Simulation summary

Within r2SCAN, a (001)-oriented Bi2In4Ba surface (#136) (film thickness 8.0 Å) is found to have a work function of 3.51 eV.

Si substituting for P in SrBPO5 (P31) (1 in 9) was studied in r2SCAN, where its lattice parameter a equals 6.878 Å, its lattice constant c equals 6.803 Å, its mean distance between the dopant and its 4 nearest neighbours equals 1.624 Å and its change in average atomic volume equals 0.408 %.

Within PBEsol, CoSn (Pm-3m) is found to have a V/N of 14.9 Å³ per atom.

a (10-11)-oriented Sn4CuCo2 surface (#166) (film thickness 7.0 Å) was studied in HSE06 (remark: doubtful: it includes the strain energy of another functional's geometry), where its specific surface energy equals 1.03 J/m².

Cu substituting for Ga in V2GaC (P63/mmc) (1 in 8) was studied in r2SCAN, where its lattice parameter a equals 2.910 Å, its lattice constant c equals 12.81 Å, its mean distance between the dopant and its 12 nearest neighbours equals 2.802 Å and its change in average atomic volume equals -0.298 %.

The (11-20) surface of Y2NiAs2 (P63/mmc) (6.1 Å film) was studied in HSE06, where its CBM depth below vacuum equals 3.54 eV.

Zn6Hg2SeS7 (#1) (intermediate pair) was studied in TM (remark: doubtful: it includes the strain energy of another functional's geometry), where its pair interaction energy E_int (negative values indicate attraction) equals 0.077 eV.

Substitutional Pd on the Ni site (Pd_{Ni}) in Ni3Sn-type InNi3 (1/18 substitution) was studied in MS1 (remark: doubtful), where its net spin magnetisation per cell equals 7.783 Bohr magnetons.

The (110) surface of MgCdSSe (P4/mmm) (10.9 Å film) was studied in r2SCAN, where its specific surface energy equals 0.30 J/m².

Within PET-OMat-S (machine-learned potential), a (110)-oriented FeMn2Ge surface (#216) (film thickness 10.0 Å) is found to have a specific surface energy of 1.94 J/m².

Within r2SCAN, GaAlZnSe2S2 (#16) is found to have a K_0 of 55 GPa.

Within PET-OMat-S (machine-learned potential), the (10-10) surface of ZrRuAl (P-62m) (14.7 Å film) is found to have a specific surface energy of 1.65 J/m².